Computed values

Calculations on FeIr4Ge3 (P4/mmm) with DFT (LDA) yield a magnetic moment of 0.40 μB/atom.
With DFT (PBEsol), we obtain for MnCr2Se4 (P-1) (-1% biaxial strain in the (001) plane) a magnetic moment of 0.00 μB/atom.
With BLYP, we obtain for hexagonal Co4 Ni1 Pt1 (P6/mmm, hexagonal) (at 6 GPa) a magnetic moment of 1.31 μB/atom.
Calculations on rhombohedral Cr1 F6 Ni1 (R-3, rhombohedral) with vdW-DF-C09 (remark: not the ground state) yield a magnetic moment of 0.50 μB/atom.
With r2SCAN-L, we obtain for TiNb2Mn3 (P4/mmm) a magnetic moment of 0.06 μB/atom.
Calculations on tetragonal As1 Cr1 O1 Si1 (P4/nmm, tetragonal) with DFT (r2SCAN) yield a magnetic moment of 0.00 μB/atom.
Calculations on FeGa2Te4 (P-42m) (-1.2% uniaxial strain along [001]) with DFT (PBEsol) (remark: not the ground state) yield a magnetic moment of 0.56 μB/atom.
With DFT (LDA), we obtain for LiFeCl4 (Cmmm) a magnetic moment of 0.00 μB/atom.
Calculations on hexagonal FeTe (P6_3/mmc, hexagonal) with DFT (PBEsol) yield a magnetic moment of 0.73 μB/atom.
Calculations on LiCrSe2 (R3m) with DFT (PBEsol) yield a magnetic moment of 0.75 μB/atom.
With DFT (PBEsol), we obtain for trigonal Dy1 O6 V2 (P-31m, trigonal) a magnetic moment of 0.44 μB/atom.
Calculations on rhombohedral Ga1 O3 V1 (R-3, rhombohedral) (on the lattice of VAlO3) with hybrid DFT (HSE06) yield a magnetic moment of 0.40 μB/atom.